Neutral Cu_{Ir} in NbIrCu4 in F-43m, #216 (24-atom cell, from the pure elements) was studied in optB88-vdW (remark: doubtful: it includes the strain energy of another functional's geometry), where its ΔEf equals 1.48 eV.
Within HSE06, a neutral H interstitial in TaCrGaC in P-6m2 (32-atom cell, from the pure elements) (remark: doubtful: it includes the strain energy of another functional's geometry) is found to have a ΔEf of 0.47 eV.
Within r2SCAN+rVV10, neutral V_{Ga} (site 3 of 3) in Ni4AuGa3 in P4/mmm, #123 (32-atom cell, from the pure elements) (remark: doubtful: it includes the strain energy of another functional's geometry) is found to have a ΔEf of 1.71 eV.
Within GGA-PBEsol, a neutral Ge vacancy in Mo2Ru3Si3Ge2 in P2/m (30-atom cell, from the pure elements) is found to have a ΔEf of 1.44 eV.
Within HSE06, neutral Ba_{Sr} in BaSr2Ag6 in P6/mmm, #191 (27-atom cell, from the pure elements) (remark: doubtful: it includes the strain energy of another functional's geometry) is found to have a ΔEf of -0.02 eV.
Within HSE06, neutral I_{i} in AcHgO6I in P312, #149 (27-atom cell, from the pure elements) (remark: doubtful: it includes the strain energy of another functional's geometry) is found to have a ΔEf of 3.87 eV.
Within GGA-PBEsol, neutral Te_{Hg} in KNaHgTe2 in I-4m2, #119 (25-atom cell, from the pure elements) is found to have a ΔEf of 0.95 eV.
Neutral V_{Pt} (site 5 of 5) in Mg3WPt12 in P4/mmm, #123 (32-atom cell, from the pure elements) was studied in optB86b-vdW (remark: doubtful: it includes the strain energy of another functional's geometry), where its ΔEf equals 1.74 eV.
Within MACE-MPA-0 (machine-learned potential), neutral V_{Y} (site 2 of 4) in Y4ScSe7 in Cm, #8 (36-atom cell, from the pure elements) is found to have a ΔEf of 2.77 eV.
Neutral Ag_{i} in Mg2Au9Ag in P4/mmm, #123 (48-atom cell, from the pure elements) was studied in OFR2 (remark: doubtful: it includes the strain energy of another functional's geometry), where its ΔEf equals 2.74 eV.
Neutral Sb_{V} in VPd6Sb in P4/mmm, #123 (32-atom cell, from the pure elements) was studied in GGA-PBEsol, where its ΔEf equals -0.33 eV.
Neutral V_{Sr} in SrBiBS4 in P-1, #2 (28-atom cell, from the pure elements) was studied in r2SCAN+rVV10 (remark: doubtful: it includes the strain energy of another functional's geometry), where its ΔEf equals 6.75 eV.